First-principles data

Formula; Space group; Case; Theory; Remark; Result
Pb3SeTe2; P-1; neutral Pb vacancy (V(Pb)) (next to 3 Se and 3 Te), 24-atom cell, from the pure elements; HSE06; doubtful: it includes the strain energy of another functional's geometry; E_f 2.16 eV
Ag6Pd7(10-11) surface; R-3m; 13.3 Å film; PBEsol; -; electronic density of states near the Fermi level (within about 0.2 eV) 0.675 states/eV per atom
NiCo2TiSi5; P3m1; Nb at the Ti position (Nb(Ti)), 1 in 4; MACE-MPA-0 (machine-learned potential); -; ΔE_sub 0.73 eV
Rb2HOCl(010) surface; P2_1/m; 8.8 Å film; HSE06; -; valence band maximum below the vacuum level 5.87 eV
Ca2MgO3; P-3m1; (11-20) surface, 6.5 Å film; sX-LDA; -; valence band maximum below the vacuum level 5.01 eV
Pd6LaTe2; Cm; neutral Pd vacancy (V(Pd)) (next to 4 La and 8 Pd), 36-atom cell; HSE06; -; electronic density of states near the Fermi level (within about 0.4 eV) 0.399 states/eV per atom
Ta3Nb8; C2/m; -; optB86b-vdW; -; electronic density of states near the Fermi level (within about 0.4 eV) 1.420 states/eV per atom
Zn7S3Te2Se2; Imm2; -; r²SCAN; -; "density ρ 5.026 g/cm3; average nearest-neighbor distance ⟨dNN⟩ 2.409 angstrom; a 4.018 angstrom; b-axis lattice constant 28.30 angstrom; c 5.620 angstrom; Te–neighbour distance averaged over the 4 closest atoms 2.597 angstrom"
WTa10(001) surface; C2/m; 18.5 Å film; HSE06; -; work function Φ 3.86 eV
ZnPd2Pt9; P4/mmm; neutral Zn vacancy (V(Zn)), 48-atom cell; PBEsol; -; electronic density of states near the Fermi level (within about 0.4 eV) 1.234 states/eV per atom
CuGdO2; P6_3/mmc; Eu at the Gd position (Eu(Gd)), 1 in 8; PBEsol+SOC; doubtful; "total magnetization of the cell 54.64 Bohr magnetons; highest spin magnetic moment among all atomic sites 6.718 Bohr magnetons; magnitude of the largest atomic orbital magnetic moment 0.881 Bohr magnetons"
BaIn2Te4; P4/nbm; (101) surface, 8.1 Å film; HSE06; -; surface formation energy 0.39 J m⁻²
Hf2PtS3Se3; Cm; sheet, 2 layers; rVV10; doubtful; valence band maximum below the vacuum level 5.80 eV
VTaGe; P-62m; -; HSE06; -; calculated band gap Eg 0.00 eV
Rh3Y2Mg; P-3m1; Ir at the Rh position (Ir(Rh)) (next to 4 Mg and 4 Y), 1 in 18; r²SCAN; -; ΔE_sub 0.25 eV
Ga2IrZr; Cmcm; -; HSE12s; -; electronic density of states near the Fermi level (within about 0.2 eV) 0.319 states/eV per atom